Calculated properties

formula & space group & system & theory & remark & result \\
\hline
O_i near the a-HfO$_2$/a-In$_2$O$_3$ interface & - & in amorphous In$_2$O$_3$, 1.0 Å from interface 1, coordinated by 1 Hf and 2 In in charge state +2 and by 2 Hf and 2 In in charge state -2 & HSE06 & one site in one model; the defect moves or rebonds away from this site; not converged with the cell's size; its depth differs with its charge; this method missed its lab check & spacing of the (q/q−1) and (q+1/q) charge transition levels, U_eff = ε(q/q−1) − ε(q+1/q), at q = 0 1.49 eV; spacing of the (q/q−1) and (q+1/q) charge transition levels, U_eff = ε(q/q−1) − ε(q+1/q), at q = -1 -0.93 eV \\
4H-SiC & P6$_3$mc, No. 186 & complex of Si-site As and interstitial H, hexagonal Si site, spin moment 0 μB in charge state +2 and 1 μB in charge state +1, metastable in charge state +1 & DD-r²SCAN & one charge is never the lowest (negative U); the pair isn't bound at some charges & mass-weighted displacement ΔQ between charge states +2 and +1 1.67 amu^½ Å; maximum displacement of any atom between the q = +2 and q = +1 geometries 1.10 Å \\
hydroxylated monoclinic ZrO2(-111), with 4.5 bridging OH per nm² & - & O atom (in C12H10Co2O6; bonded to C; one of 5 alike) of reacted dicobalt hexacarbonyl tert-butylacetylene (rearranged), coverage 0.75 per nm² & r²SCAN ΔSCF on r²SCAN+rVV10 geometries & not checked against measurements; other products may be lower; less sure, as electrons probably drifted into a level that the hole pulls down & core-level O 1s binding-energy shift (relative to O bonded to C in gaseous CCTBA) -0.75 eV; final-state (screening) part of the O 1s shift (relative to O bonded to C in gaseous CCTBA) -1.07 eV \\
Li/Ta co-doped zinc-blende GaN (4.17% Li and 4.17% Ta, as fractions of cation sites) & - & zero stress, one Ga$_{44}$Li$_2$Ta$_2$N$_{48}$ special quasirandom structure (SQS) & r2SCAN & not checked against measurements & total energy difference with respect to the wurtzite phase 46.0 meV per formula unit \\
gaseous Y(tBu)Cl2 & - & name: (tert-butyl)dichloroyttrium & G0W0@ωB97X-D3(BJ)//ωB97X-D3(BJ) & not checked against measurements & ionisation energy of occupied level 13, counted from the highest, degenerate levels grouped 23.1 eV; ionisation energy of occupied level 14, counted from the highest, degenerate levels grouped 23.6 eV; ionisation energy of occupied level 15, counted from the highest, degenerate levels grouped 25.3 eV; ionisation energy of occupied level 16, counted from the highest, degenerate levels grouped 33.0 eV \\
an O vacancy with added N near the interface of amorphous HfO2 on amorphous InGa3Zn2O8 & - & 2.5 Å into the amorphous InGa3Zn2O8 from interface 1 & r2SCAN & one site in one model; shallow levels aren't counted; includes a wider rearrangement of the stack; a more oxidized form may be more stable; its depth differs with its charge & stable charge state at the VBM of amorphous InGa$_3$Zn$_2$O$_8$ 5 e \\
NbB2 & P6/mmm & Zn migration by the interstitial mechanism & PBEsol on r²SCAN geometries & not checked against measurements & migration energy for three-dimensional diffusion 3.25 eV; solution energy at the highest saddle point, relative to bulk Zn 10.80 eV; E$_{int}$ − E$_{min}$, with E$_{int}$ for the true interstitial and E$_{min}$ for the lowest-energy form, on a host site 3.12 eV; direct interstitial hopping barrier (no intermediate substitutional configuration) 0.14 eV \\
the reaction Ta(CH3)3Cl2* → Ta(CH3)3Cl* + Cl* on Al-terminated Al3Ta(110) precovered with 7.2 CH3 per nm² & - & 1.4 nm² cell & RPBE//rev-vdW-DF2 & the layer has a lower arrangement that the search missed; only an estimate, as no saddle converged; the reactant is unbound in this method, so this means little & activation energy (E$_a$) relative to the adsorbed reactant state 2.84 eV \\
hydroxylated bixbyite In$_2$O$_3$(111), OH_br density = 3.4 nm⁻² (br = bridging) & - & reaction O-H* + InI3 → O-InI2* + HI (first ligand exchange), A = 1.78 nm² per surface cell & r²SCAN+rVV10 & - & zero-point energy correction to the adsorption energy before reaction 0.03 eV; ΔZPE of reaction (separated reactants → separated products) -0.11 eV \\
(110) surface of silicon with every outermost atom terminated by a single hydrogen atom & - & etch step (*Si)Si(OH)3 + HF(g) → *SiH + SiF(OH)3(g) (HF breaking the last Si-Si back bond; once the site has reacted with 2 H2O), simulation cell of 1.25 nm² & HSE06-D3(BJ)//r²SCAN+rVV10 with a ωB97M-V cluster correction & r2SCAN+rVV10 missed its lab check on barriers; may include the relief of strain in an etched pit & reverse barrier from the adsorbed products 4.50 eV \\
rearranged form of amorphous Si3N4 with F and NH, after adsorbing 6.9 HF per nm² & - & removal of one surface atom as SiF4(g), 1.16 nm² cell & RPBE//r²SCAN+rVV10 & not checked against measurements; a rebuilt layer, which a real surface needn't reach; an upper bound; one patch of a glass that a learned potential made & ΔE$_{rem}$ (minimum over sites found, any ligands supplied by the surface) 2.62 eV \\
rock-salt MgO & - & V$_{Mg}$-mediated Li$_{Mg}$ diffusion, path: the lowest for long-range travel, charge -3 & r2SCAN & the pair may not be bound; a rival form or path lies close; not checked against measurements & migration barrier at a hydrostatic volumetric strain of -1.5% 1.538 eV; migration barrier at a hydrostatic volumetric strain of +1.5% 1.362 eV; diffusion barrier with -2% equibiaxial strain applied in the (001) plane (most favourable orientation) 1.602 eV; diffusion barrier with +2% equibiaxial strain applied in the (001) plane (most favourable orientation) 1.313 eV; migration energy at -1% strain under uniaxial stress along [110], most favorable orientation 1.432 eV; migration energy at +1% strain under uniaxial stress along [110], most favorable orientation 1.348 eV \\